Simulation summary

We ran r²SCAN+rVV10 on aluminum-doped Hf<sub>0.5</sub>Zr<sub>0.5</sub>O<sub>2</sub>, monoclinic P21/c polymorph, 6.25% cation-site substitution, 1.56% of O sites vacant as compensation (epitaxial constraint: polar phase (001), biaxial strain 0%, orientation of lowest energy for this phase, 1 SQS, Hf<sub>15</sub>Zr<sub>15</sub>Al<sub>2</sub>O<sub>63</sub>) (remark: not checked against measurements) and found that its shortest pseudocubic lattice parameter is 5.019 Å, its intermediate pseudocubic lattice parameter is 5.240 Å and its longest pseudocubic lattice parameter is 5.258 Å. We ran HSE06 on charge-compensated Be-doped tetragonal Hf<sub>0.5</sub>Zr<sub>0.5</sub>O<sub>2</sub> (P42/nmc) with Be on 9.38% of cation sites and vacancies on 4.69% of O sites (no applied stress, one SQS realization with cell contents Zr<sub>15</sub>Hf<sub>14</sub>Be<sub>3</sub>O<sub>61</sub>) (remark: not checked against measurements; the tetragonal cell is distorted, and is tetragonal only on average) and found that its shortest pseudocubic lattice parameter is 5.050 Å, its intermediate pseudocubic lattice parameter is 5.061 Å and its longest pseudocubic lattice parameter is 5.164 Å.